Ca4AsSe2Cl [I4/mmm], on the lattice of Ca4AsS2Cl / r²SCAN / ⟨dNN⟩: 2.860 Å / avg. NN distance at the Se site (6 neighbors): 2.904 Å
ScNi [Pm3̄m, no. 221] / PET-OMat-S (machine-learned potential) (remark: without LO-TO splitting) / top zone-centre optical mode: 191 cm⁻¹
Mg₄Au₃Ga [P4/mmm, no. 123] / SevenNet-l3i5 (machine-learned potential) / elastic constant C44: 17.81 GPa / νH: 0.438
HfNbCSb [P63mc] / PET-OMat-S (machine-learned potential) / formation energy from the elements: -0.60 eV per atom